## SrCrAsO6 (P312)
r2SCAN+U results
electron DOS mass mde: 4.6 mₑ
Nc at room temperature: 2.5e+20 cm^-3
energy difference from the first conduction band to the next with the same spin: 0.25 eV
energy separation to the opposite-spin conduction band minimum: 1.08 eV
hole effective mass mh*: 2.2 mₑ
m*_DOS,h: 2.1 mₑ